According to DFT (LDA), Zn2Al3InO8 in R-3m (remark: doubtful: it includes the strain energy of another functional's geometry) has an excess enthalpy over a mechanical mixture of Fd-3m ZnAl2O4 and Fd-3m ZnIn2O4 of 49.20 meV per atom.